Simulation summary

When Ni3O4 [Cmmm, orthorhombic] is calculated with r²SCAN+U, the volume is 9.9 Å³/atom.
When Li5Sr2Mg2O2F9 [P2_1/m, monoclinic] is calculated with DFT (r2SCAN), the volume is 11.0 Å³/atom.
We ran r²SCANh on K2AgAuS2 [C2/m, monoclinic] and found that its volume is 26.9 Å³/atom.
We ran DFT (r2SCAN) on Lu4ScRu3 [P4/mmm] and found that its volume is 20.6 Å³/atom.